detailed balance with unit sticking on optB88-vdW//rev-vdW-DF2 run on CH2C(OH)CHCO_ads on ruthenium (0001) (remark: the same calculation in rev-vdW-DF2 missed its lab check on binding energies) finished: log10 k_des (s⁻¹) at 200 °C = -15.6, log10 k_des (s⁻¹) at 300 °C = -9.4, log10 k_des (s⁻¹) at 400 °C = -5.1
PBEsol ΔSCF on r2SCAN+rVV10 geometries run on amorphous SiO2 with a surface OH density of 4.1 nm⁻², C atom (in C12H14Hf; bonded to 3 C and Hf; one of 2 alike) of the adsorbed product of the step O-H* + O-Hf(MeCp)2(OMe)* → (O)2Hf(MeCp)2* + MeOH (earlier: Hf(MeCp)2Me(OMe) binds at O-H and loses Me as CH4), at a coverage of 0.69/nm² (remark: not checked against measurements; one small patch, and a learned potential made the glass; the surface is metastable, as it has a lower form; the product may have lower forms) finished: core-level C 1s binding-energy shift (relative to C bonded to 3 C and Hf in gaseous Hf(MeCp)2Me(OMe)) = 0.30 eV
LC-ωPBE-D3(BJ)/SMD//B3LYP-D4 with no outer waters run on aqueous conversion of [Cu(C2F3O2)(H2O)5]⁺ (octahedral, doublet, ligand bound by 1 carboxyl O) to [Cu(C2F3O2)(H2O)3]⁺ (square planar, doublet, ligand bound by 1 carboxyl O), balanced by liquid water; ligand, in any protonation state: trifluoroacetate (remark: not checked against measurements) finished: ΔG° at 25 °C = 10.6 kJ mol⁻¹
r2SCAN+rVV10//rev-vdW-DF2 run on formation of cyclo[CCHCH2CH2CHCHCHCH]* and H* from cyclo[CCH2CHCHCHCH2CH2CH]* on the Si termination of IrSi(011) (lattice constants b < a < c) (remark: the same calculation in rev-vdW-DF2 missed its lab check) finished: activation energy from the adsorbed reactant = 0.58 eV
HSE06 on r2SCAN geometries run on amorphous In-Ga-Zn oxide (In:Ga:Zn = 3:1:1), In atom (bonded to 5 O; to 6 O without the defect; 2.52 Å from the defect) at an O vacancy (charge 0; the missing O was bonded to 2 In, 1 Ga and 1 Zn; nearest metals In at 1.4 Å, Ga at 1.7 Å, Zn at 2.5 Å, In at 2.5 Å and In at 3.7 Å) (remark: such values missed their lab check, which had only other elements; a learned potential made the glass) finished: QCC C_Q for In-115 = -106 MHz
r2SCAN+rVV10 run on adsorbate-free Mo(110), surface Mo atom (bonded to 10 Mo, and to W of the adsorbate; level with the adsorbate-free surface's top heavy atom; one of 2 alike) beside reacted WCl5 (split into ClW (on Mo) and 4 × Cl (on Mo)), at a coverage of 0.89/nm² (remark: other products may be lower) finished: Mo-Mo bond length (min) = 2.66 Å, Mo-Mo bond length (max) = 3.20 Å, molybdenum–tungsten bond distance to the adsorbate = 2.46 Å
PBE0-D3(BJ) run on gaseous [La(OiPr)3]2 finished: shortest La-O distance, centre to ligand = 2.159 Å, longest lanthanum-oxygen distance from centre to ligand = 2.419 Å, IAO partial charge of the central La atom = 1.24 e, Bader charge of the central La atom = 2.20 e, internuclear distance between the central atoms = 3.812 Å
r2SCAN+rVV10 run on bare, unpassivated (-111) surface of the monoclinic polymorph of HfO2, surface O atom (bonded to 2 Hf, and to Zr of the adsorbate; level with the adsorbate-free surface's top heavy atom) beside intact adsorbed ZrCl4, at a coverage of 0.76/nm² (remark: partly dissociated, with a bond stretched by over 18%) finished: shortest O-Hf bond distance = 2.16 Å, largest bond length d(O–Hf) = 2.21 Å, oxygen–zirconium bond distance to the adsorbate = 1.99 Å
transition-state theory on HSE06-D3(BJ)//r2SCAN+rVV10 run on otherwise hydrogen-terminated Si(001) 2x1 surface, reaction SiH3CH3(g) → SiH2CH3* + H* (dissociative adsorption) at the two atoms of one dimer (bare Si and bare Si), 2.36 nm² supercell (remark: r2SCAN+rVV10 missed its lab check on barriers) finished: lg(k/s⁻¹), adsorbed state → TS, at 800 °C = 10.9, lg(k/s⁻¹), adsorbed state → TS, at 1000 °C = 11.0
r²SCAN run on ruthenium monoaluminide (space group Pm-3m), W on the Ru site (W_Ru), rich limits from the elemental reference phases or the onset of spontaneous vacancy formation, neglecting secondary compound phases (remark: not checked against measurements) finished: E_sol(W), Ru-rich, μ_W = E_bulk(W) = 1.41 eV, E_sol(W), Al-rich, μ_W = E_bulk(W) = -0.01 eV
scalar-relativistic ωB97M-V run on an isolated pair of neutral Mn and Fe atoms, lowest electronic state found, head-on collision, by centre-of-mass energy (remark: not checked against measurements) finished: r_min(E = 1 eV) = 2.021 Å, r_min(E = 3 eV) = 1.736 Å, r_min(E = 10 eV) = 1.331 Å, r_min(E = 30 eV) = 1.113 Å, r_min(E = 100 eV) = 0.895 Å, r_min(E = 300 eV) = 0.697 Å
HSE run on SiO2-covered Si(001) (model #3), Si atom (bonded to 3 Si at 2.37 to 2.42 Å; 1.9 Å from the defect's centre; 3.9 Å into the Si from the interface) at a Si vacancy (charge +1; spin moment 1 μB; 4.8 Å into the Si from the interface) in a stack (remark: one small model of the interface) finished: Si IAO charge (ground state) = -0.02 e
CCSD(T)//ωB97X-D3(BJ) run on the gas-phase dissociative electron attachment e⁻ + BHMeCl → BHMe + Cl⁻ (remark: not checked against measurements) finished: Eth (thermochemical, 0 K) = 1.80 eV
transition-state theory on rev-vdW-DF2//r2SCAN+rVV10 (no better than guessing on published processes) run on uncovered Ru(0001) compared with a SiOCH surrogate, methylated amorphous SiO2 carrying 2.8 Si-bound CH3 and 1.4 OH per nm², initial uptake of bis(ethylcyclopentadienyl)ruthenium after the inhibitor aniline (100 Pa; a full layer wherever it stays), 10 Pa precursor partial pressure (remark: this method missed its lab check on sticking probabilities; first steps on ideal surfaces, not a film's selectivity; one patch of a glass that a learned potential made; the slab may have a lower form; this approach missed its lab check on selectivity; uptake on Ru(0001) may be too high; uptake on SiOCH is rough) finished: log10 of the uptake rate ratio of Ru(0001) to SiOCH at 250 °C = 17.7, log10 of the uptake rate ratio of Ru(0001) to SiOCH at 350 °C = 14.9
r²SCAN run on amorphous multicomponent oxide with In, Ga and Zn cations in a mole ratio of 1:3:6, O atom (bonded to 1 Ga and 2 Zn; to 1 Ga and 3 Zn without the defect; 3.47 Å from the defect) at interstitial H (charge -1; as H on metal; nearest metals Zn at 1.6 Å, Zn at 1.7 Å, Zn at 2.7 Å, Zn at 3.0 Å and Zn at 3.0 Å) (remark: not checked against measurements; a learned potential made the glass; usually not the lowest form at this charge; without the cell's charged background, about 0.2 eV higher per unit of positive charge; with the core hole its sign may differ) finished: initial-state O 1s core-level binding energy shift relative to the O average in the defect-free film = -0.08 eV, initial-state contribution to the O 1s binding energy shift, referenced to the same atom with no defect present = -0.32 eV
HSE06//r2SCAN+rVV10 run on hydroxylated β-Ga2O3(010), with 5.8 terminal OH and 5.8 bridging OH per nm², after replacing 8.7 OH per nm² by F, reaction OH(surface) + HF(g) → F(surface) + H2O(g), 1.37 nm² cell (remark: not checked against measurements; a rebuilt layer, which a real surface needn't reach) finished: integral reaction energy at this coverage, averaged from zero coverage = -0.28 eV, average ΔE of reaction over the coverage range from 5.8 per nm² to the present coverage = -0.19 eV
r2SCAN+rVV10 run on amorphous Al2O3 (7.2 OH/nm²), etch step *Al + *OH + HF(g) + H2O(g) → *Al-F + H2O(g) + H2O(g) (HF turning OH into H2O, with H2O as the proton's relay), 1.11 nm² supercell (remark: not checked against measurements; a lower path may exist; one patch of a glass that a learned potential made; the surface is metastable, as it has a lower form) finished: ΔE‡ relative to the adsorbed state = 0.48 eV, ETS − E_separated reactants = -1.18 eV, reverse activation barrier relative to the adsorbed products = 0.50 eV
optB88-vdW on rev-vdW-DF2 geometries run on bare Cu2O(111), ordered monolayer of the sulfonic acid C8H18O3S (R-SO3H → RSO3* + H*, R = octyl, H* on a surface anion), 4.84 molecules per nm², 3 per cell (remark: not checked against measurements; a non-stoichiometric surface may be more stable; not every molecule is bonded to the surface; protons moved, so the layer isn't quite the equation's product; includes a rearrangement of the surface) finished: energy change per molecule on reaction of the gas with the uncoated surface (negative if energy is released) = -2.58 eV
ωB97M-V//ωB97X-D3(BJ) run on gas-phase ion-pair formation e⁻ + SiCl2(OEt) → SiCl(OEt)⁺ + Cl⁻ + e⁻ (remark: not checked against measurements) finished: Eth (thermochemical, 0 K) = 8.00 eV
DD-PBE0 on r2SCAN geometries run on an extra Pb atom in organosilicate glass (SiCOH) with two methyl groups to three Si, charge 0, mean over cells' lowest sites (remark: not checked against measurements; the glass is a bond-switching model) finished: E_sol (ref. free Pb atom) = -0.13 eV
r²SCAN run on InGaZnO4 in a low-density amorphous state at 5.24 g/cm³, Zn atom (bonded to 3 O and 1 H; to 4 O without the defect; 2.02 Å from the defect) at an O vacancy holding two H (charge +2; as one H on metal and a hydroxyl; the missing O was bonded to 2 Ga and 1 Zn; nearest metals Ga at 1.8 Å, Zn at 2.0 Å, Ga at 2.7 Å, Zn at 3.1 Å and Zn at 3.6 Å) (remark: such values missed their lab check; a learned potential made the glass) finished: C_Q(⁶⁷Zn) = 39.8 MHz, EFG asymmetry parameter η = 0.48
r²SCAN run on amorphous gallium-zinc oxide (1:2 Ga:Zn), O atom (bonded to 2 Ga and 1 Zn; 3.25 Å from the defect) at an O vacancy holding one H (charge -1; as H on metal; the missing O was bonded to 4 Zn; nearest metals Zn at 1.6 Å, Zn at 1.8 Å, Zn at 1.9 Å, Zn at 2.1 Å and Zn at 2.9 Å) (remark: such values missed their lab check; a learned potential made the glass; it may ionize in a larger cell; metals trap two of the electrons, and in HSE06 such forms are almost never as stable as charge +1) finished: NQCC C_Q for ¹⁷O = 5.18 MHz, EFG asymmetry parameter η = 0.25
ωB97M-V without VV10//ωB97X-D3(BJ) run on gaseous MoBr2, name: molybdenum dibromide finished: electric dipole moment = 2.74 D
HSE06 on r2SCAN geometries run on amorphous indium-gallium oxide (3:1 In:Ga), O atom (bonded to 2 In and 1 Ga; 3.44 Å from the defect) at an O vacancy (charge +2; the missing O was bonded to 4 In; nearest metals In at 2.0 Å, In at 2.2 Å, In at 2.3 Å, In at 3.0 Å and Ga at 3.2 Å) (remark: such values missed their lab check; a learned potential made the glass) finished: NQCC C_Q for ¹⁷O = -4.14 MHz
r²SCAN run on Pb at the Σ5 (310)[001] symmetric tilt grain boundary in fcc Au, one solute atom per 0.54 nm² (remark: only its sign was checked against measurements) finished: solute-induced change in the work of separation per solute atom in the Rice-Wang model, lowest-energy site on either fracture surface (negative = embrittling) = -0.63 eV, ΔW_sep (solute at its lowest-energy fracture-surface site) = -0.19 J/m^2
HSE run on YAG (yttrium aluminium garnet) (space group Ia-3d), Zn on the Y site (Zn_Y) (remark: a lower state may be missing; a further charge may be stable; not checked against measurements) finished: q_max (stable charge states) = 2 e, lower end of the stable charge-state range = -1 e
r2SCAN+rVV10 run on single Ni atom on unsupported 1H-phase WS2 monolayer with one substitutional O at an upper-face S site, adsorbed from above finished: Bader partial charge of nickel = 0.44 e, Hirshfeld spin moment of Ni = 0.00 μB, total spin magnetic moment = 0 μB, shortest nickel–sulfur distance = 2.08 Å, shortest nickel–tungsten distance = 2.44 Å
r2SCAN-D4/SMD//B3LYP-D4 run on Si-H oxidation of Si(OH)2F-H by H2O2(aq), 3 extra explicit H2O, [etchant] = 1 M, multistep oxidation, not the lowest path found (remark: this method missed its lab check) finished: ΔG‡ at 25 °C (maximum rise in G from the reactants or any prior minimum) = 61.1 kJ mol⁻¹
ωB97M-V//ωB97X-D3(BJ) run on prereaction complex for the ligand exchange CuI(g) + Si2H6(g) → CuH(g) + SiH3SiH2I(g), spin-zero state (remark: not checked against measurements) finished: enthalpy relative to the separated reactants at 298 K = -89.3 kJ mol⁻¹
RPBE//r2SCAN+rVV10 run on H/NiSi(010) (coverage 21.3 atoms nm⁻², clean starting surface, Pnma cell with b shortest), 1.13 nm² supercell (remark: a rebuilt layer, which a real surface needn't reach; the starting surface has a lower form) finished: Φ = 4.50 eV, shift in work function (ΔΦ) caused by the surface modification = -0.05 eV
r2SCAN+rVV10 on rescaled rev-vdW-DF2 geometries run on Ru in place of one Ta atom 4.6 Å below the Ta(110) surface (remark: the same calculation in rev-vdW-DF2 missed its lab check on pure metals) finished: substitutional formation energy E_form (Ru supplied by solid ruthenium, Ta removed to solid tantalum) = -1.29 eV
rev-vdW-DF2 run on *AlF3 → *AlF2 + *F on the Al/Ir-terminated IrAl(110) facet (remark: this method missed its lab check) finished: activation energy from the adsorbed reactant = 0.78 eV, transition-state energy relative to the gas-phase reactant = -1.42 eV